orthorhombic praseodymium cuprate (#64)
functional: r2SCAN
elongation of the crystal's equilibrium form: 1.17
flatness of the equilibrium crystal habit: 1.11
weighted surface energy of the Wulff shape: 1.16 J/m^2
5 nm particle formation energy: -2.625 eV/atom

orthorhombic ordered HfGe0.5Si1.5 (#38)
functional: r2SCAN
enthalpy of formation: -0.53 eV/atom

tetragonal Ta5Sb4 (#87)
functional: r2SCAN
shear modulus μ: 59 GPa
Young's modulus: 149 GPa

trigonal magnesium bismuthate (#150)
functional: r2SCAN
mass per unit volume: 8.07 g/cm3
energy above the convex hull of competing phases: 52 meV per atom
cohesive energy: 3.94 eV/atom